Calculated properties

We ran hybrid DFT (HSE06) on AlInN2 in Pmc21, orthorhombic and found that its theoretical E_g^dir is 2.54 eV and its theoretical band gap in the presence of spin-orbit coupling is 2.54 eV. Experimentally, Al0.5In0.5N (alloy, wurtzite, P63mc) has an optical gap of 2.56 eV (film, sputtered on sapphire, degenerate n-type 10^20-10^21 cm-3, Burstein-Moss shifted).

We ran DFT (r2SCAN) on Ga2Au5Ag4 in Pbam, orthorhombic and found that its ρ is 13.68 g/cc, its energy relative to the most stable decomposition products is 23 meV/atom, its cohesive energy E_c is 3.22 eV atom⁻¹ and its density of states at the Fermi level is 0.28 per eV per atom.